- Ni2Si in I4/mmm: PET-OMat-S (machine-learned potential) (remark: doubtful) C44 70.10 GPa, VRH Poisson's ratio 0.379, longitudinal sound velocity v_l (polycrystalline) 6.198 km s⁻¹, isotropic aggregate V_S 2.739 km s⁻¹, elastic Debye temperature θ_D 397.1 K